At the r²SCAN level, monoclinic BiTa(P$_{2}$O$_{7}$)$_{2}$ in P2$_{1}$/c shows an average Bader charge of Bi of 2.27 e, an average Bader charge of Ta of 3.19 e, an average Bader charge of P of 3.92 e and an average Bader charge of O of -1.51 e.

At the r2SCAN+rVV10 level, triclinic C$_{28}$H$_{16}$Br$_{4}$N$_{4}$ in P-1 shows a shortest C–H bond length of 1.08 Å, a minimum C–C interatomic distance of 1.26 Å, a shortest C–N bond length of 1.34 Å and a shortest C–Br bond length of 1.89 Å.

According to r2SCAN+SOC, monoclinic CeZrN$_{2}$Te in P2$_{1}$/m has a r2SCAN band gap with spin-orbit coupling of 0.43 eV.

At the r²SCAN level, RbKTl2O2 in Cm shows an occupation n_6p per Tl atom of 1.1, a VBM-referenced center of mass of the occupied Tl 6p partial DOS of -1.79 eV, an occupation n_2p per O atom of 5.0 and a VBM-referenced center of mass of the occupied O 2p partial DOS of -1.83 eV.

At the r²SCAN level, tetragonal intermetallic Ba$_{2}$Pd$_{4}$AuGa$_{3}$ in P-4m2 shows a DOS at the Fermi level of 0.45 per eV per atom.

At the r²SCAN level, triclinic Sb$_{2}$O(SO$_{4}$)(TeO$_{3}$) in P-1 shows a ratio of bulk modulus to shear modulus of 2.10, a longitudinal elastic wave velocity (v$_{l}$) of 3.65 km/s, a S-wave velocity V$_{S}$ of 1.97 km/s, a Debye-averaged speed of sound of 2.20 km/s, a Debye temperature θ$_{D}$ of 263 K and a minimum lattice thermal conductivity κ$_{min}$ of 0.68 W m⁻¹ K⁻¹.

At the r2SCAN shifted to the HSE06 gap level, BeSb2O6 in P42/mnm shows a n(E ⊥ c) at 589 nm of 1.95 and a refractive index for 589 nm light polarised parallel to the c-axis of 2.03.

According to r2SCAN+rVV10, monoclinic RbCuPaTe$_{4}$ (rubidium copper protactinium telluride) in P2$_{1}$/m has a magnitude of the Cu quadrupole coupling constant of 17.8 MHz and a highest Cu NQR frequency of 9.19 MHz.